Task: estimate the WC result for rhombohedral B2PAs [R3m, #160] ((10-10) plane strained biaxially by +1.2%).
Answer: calculated bandgap energy 0.8 eV

Q: What does HISS give for triclinic C5H5NTe3 [P-1, #2]?
A: The calculated bandgap energy is 0.8 eV.